Calculated properties

4H-silicon carbide, Ni<sub>i</sub> defect, 4H polytype, neutral by DFT (r2SCAN) -> smallest eigenvalue of the on-site force-constant matrix of Ni 13.5 eV/Å², intermediate principal on-site spring constant k<sub>mid</sub> of nickel 13.8 eV/Å², on-site spring constant k<sub>max</sub> of nickel in the direction of greatest stiffness 13.8 eV/Å²
polar o-phase (Pca21) Hf<sub>0.25</sub>Zr<sub>0.75</sub>O<sub>2</sub> containing uncompensated O vacancies at a site concentration of 1.56%, stress-free, one quasi-random Zr24Hf8O63 cell, uniform polarization reversal through the tetragonal structure by HSE06 on r2SCAN+rVV10 geometries (remark: not checked against measurements) -> switching barrier E<sub>b</sub> 48.6 meV per formula unit
amorphous In-Ga-Zn-O (In:Ga:Zn = 1:3:2), Zn atom (bonded to 4 O; 3.34 Å from the defect) at interstitial H (charge +1; as a hydroxyl; nearest metals Zn at 2.4 Å, In at 2.5 Å, In at 2.8 Å, Ga at 2.9 Å and Zn at 2.9 Å) by DFT (r2SCAN) (remark: not checked against measurements; a learned potential made the glass; without the cell's charged background, about 0.2 eV higher per unit of positive charge; with the core hole its sign may differ) -> Zn 1s binding energy shift in the initial-state approximation, relative to the Zn mean in the pristine film -0.04 eV, initial-state ΔBE(Zn 1s) vs. the same atom without the defect 0.06 eV
Ir substituted at the W position in non-crystalline W<sub>4</sub>N, mean over sites by PBEsol on r2SCAN geometries (remark: not checked against measurements; a learned potential made the glass) -> substitutional formation energy referenced to bulk Ir and bulk W -0.40 eV
a-Ta<sub>2</sub>O<sub>5</sub> with an OH site density of 4.7 sites/nm², reaction O-H* + HfCl4 → O-HfCl3* + HCl at a full inhibitor layer of acetylacetone (enol) (bound by Hacac + OH* → C5H7O2* + H2O; 3.1 per nm²), less one molecule per cell,, 1.27 nm² cell, gas at 10 Pa by transition-state theory on r2SCAN+rVV10 (remark: not checked against measurements; one patch of a glass that a learned potential made; the slab has a lower form; with estimated vibrations) -> E<sub>a</sub> for desorption of the gaseous product (Arrhenius, 250 °C) 0.32 eV, log10 A (s⁻¹) for desorption of the gaseous product at 250 °C 15.5, base-10 logarithm of the product desorption rate constant in s⁻¹ at 250 °C 12.3
α-quartz silica, B<sub>Si</sub>-S<sub>O</sub> associate, charge -1, C1 symmetry, local vibrational mode: the highest of 2, in a phonon gap by DFT (r2SCAN) -> angle between the c axis and the displacement of the defect B atom 29 deg
polar o-phase of ZrO<sub>2</sub> (Pca2₁), (001) film at -1% biaxial strain, uniform polarization reversal through the tetragonal structure by r2SCAN+rVV10 (remark: this method missed its lab check; real films switch at far lower fields) -> theoretical intrinsic coercivity from the steepest slope of the polarization-reversal path, forward 11.5 MV/cm, intrinsic coercive field from the maximum slope of the switching path, backward 11.2 MV/cm
NH<sub>2</sub>/NH-terminated β-Si<sub>3</sub>N<sub>4</sub>(0001) (6.0 NH<sub>2</sub> nm⁻², 6.0 NH nm⁻²), reaction N-H* + Si(nPr)Cl3 → N-Si(nPr)Cl2* + HCl (first ligand exchange), 1.50 nm² cell by ωB97M-V//r2SCAN+rVV10 with a CCSD(T) cluster correction (remark: not checked against measurements) -> adsorption energy of the reactant before it reacts (negative values mean binding) -0.58 eV
amorphous In-Ga-Zn-O (In:Ga:Zn = 1:2:1), defect-free by LAK on r2SCAN geometries (remark: such values missed their lab check, which had only other elements; a learned potential made the glass) -> mean absolute ¹¹⁵In quadrupolar coupling constant C_Q averaged over 4 quenched samples 205 MHz, mean absolute C_Q(¹¹⁵In), min. of 4 quenched samples 193 MHz, highest per-sample mean magnitude of the ¹¹⁵In nuclear quadrupole coupling constant C_Q across 4 quenched samples 218 MHz, scatter (1σ) of the mean size of the quadrupole coupling C_Q of ¹¹⁵In (over 4 quenched samples) 14 MHz
a-WO<sub>3</sub> surface (4.1 OH nm⁻²) representing the native oxide of tungsten, reaction O-H* + Ru(dmpd)2 → O-Ru(dmpd)* + Hdmpd (Ru(dmpd)2 = bis(2,4-dimethylpentadienyl)ruthenium), 1.46 nm² cell, gas at 10 Pa by transition-state theory on optB88-vdW//r2SCAN+rVV10 (remark: r2SCAN+rVV10 missed its lab check on sticking probabilities; a lower path may exist; one patch of a glass that a learned potential made; the saddle may be that of another motion) -> Arrhenius E<sub>a</sub> of the reaction from the adsorbed state at 250 °C 0.24 eV, log k (base 10, k in s⁻¹) for the surface reaction from the adsorbed state at 250 °C 10.8, log10(k<sub>rev</sub>/s⁻¹) at 250 °C 9.4, log10 of the reactive sticking coefficient at 250 °C 0.0
amorphous In-Ga-Zn-O (In:Ga:Zn = 2:1:2), O atom (neighbours Ga at 1.85 Å (which has 4 O), Zn at 1.99 Å (5 O), In at 2.19 Å (6 O)), defect-free, quenched sample 3 by HSE06 ΔSCF on r2SCAN geometries (remark: not checked against measurements; a learned potential made the glass) -> ΔBE(O 1s) relative to the O mean in the defect-free film -0.58 eV
SiH<sub>2</sub>OCH(CH<sub>2</sub>N(CH<sub>3</sub>)<sub>2</sub>)(CH<sub>3</sub>)* → SiHOCH(CH<sub>2</sub>N(CH<sub>3</sub>)<sub>2</sub>)(CH<sub>3</sub>)* + H* on the Cu(111) surface by optB88-vdW//rev-vdW-DF2 (remark: the same calculation in rev-vdW-DF2 missed its lab check) -> forward barrier E<sub>a</sub>,fwd, referenced to the adsorbed reactant 0.23 eV
orthorhombic In<sub>4</sub>NiSr (Cmcm, #63), r2SCAN structure, axes a < c < b by DFT (r2SCAN) -> ballistic-limit conductance per cross-sectional area, current crossing the (001) plane 0.436 ×10¹⁵ S/m², ballistic-limit conductance per cross-sectional area, current crossing the (100) plane 0.552 ×10¹⁵ S/m², ballistic-limit conductance per cross-sectional area, current crossing the (010) plane 0.362 ×10¹⁵ S/m², ballistic-limit conductance per cross-sectional area, current crossing the (110) plane 0.545 ×10¹⁵ S/m², ballistic-limit conductance per cross-sectional area, current crossing the (101) plane 0.526 ×10¹⁵ S/m², ballistic-limit conductance per cross-sectional area, current crossing the (011) plane 0.439 ×10¹⁵ S/m²
gaseous Fe(CO)4(CNMe), CNMe: methyl isocyanide by PBE0-D3(BJ) -> electric dipole moment 5.61 D, HOMO level -6.53 eV, theoretical H-L gap 5.97 eV, ZPE correction to the electronic energy 217.5 kJ/mol, entropy at 298 K and standard pressure 491 J/(mol K), harmonic wavenumber of the strongest infrared band 2079 cm^-1
dissociation of adsorbed HBr into adsorbed Br and H on Al-terminated Al<sub>3</sub>Ti(110) by harmonic transition-state theory on optB88-vdW//rev-vdW-DF2 (remark: the same calculation in rev-vdW-DF2 missed its lab check on barriers) -> log10(k<sub>1</sub>/s⁻¹), forward step, T = 200 °C 12.0, log10(k<sub>1</sub>/s⁻¹), forward step, T = 300 °C 12.0, log10(k<sub>1</sub>/s⁻¹), forward step, T = 400 °C 12.0, log10 of the site-normalized backward rate constant in s⁻¹ at unit coverages, 300 °C 0.6, log10 of the reactive uptake coefficient per gas-surface collision at T = 300 °C -0.2
the aqueous equilibrium [Ga(NO3)(H2O)5]²⁺ ⇌ [Ga(NO3)(OH)(H2O)4]⁺ + H⁺, ligand, in any protonation state: nitrate by r2SCAN-D4/SMD//B3LYP-D4 with no outer waters and a literature proton hydration energy (remark: the same calculation in ωB97M-V/SMD missed its lab check; the method's mean absolute error on like measurements is 4.0 log units) -> pK_a at 25 °C -2.1